Crystal  System  Theory  Remark  Energy relative to the preferred form with site symmetry -42m [eV]  Mean nearest-neighbor distance of C [Å]  Shortest nearest-neighbor distance of C [Å]  Longest nearest-neighbor distance of C [Å]  Displacement of C from the lattice site [Å]
heavily C-doped Si3Ge (P-4m2) with 0.521% substitution on the Si sublattice (1.9×10²⁰ cm⁻³)  ordered alloy, periodic array of neutral dopants, site beside 4 Si, at the undoped r2SCAN lattice, a competing form, moved to the site beside 2 Si and 2 Ge, site symmetry mm2  r2SCAN  not checked against measurements  0.28  2.058  1.996  2.120  0.04